crystal, space group, theory, remark, E_form [eV atom⁻¹]
monoclinic Mg4Zn4TeSSe6, "Cm, no. 8", vdW-DF2, doubtful: it includes the strain energy of another functional's geometry, -1.03
orthorhombic CsRb3Br4F4, "Amm2, no. 38", SevenNet-l3i5 (machine-learned potential), -, -1.88
orthorhombic ZrIrGa2, "Cmcm, no. 63", N12, doubtful: it includes the strain energy of another functional's geometry, -0.82
monoclinic NbMoS3Se, "Pm, no. 6", rVV10, -, -0.96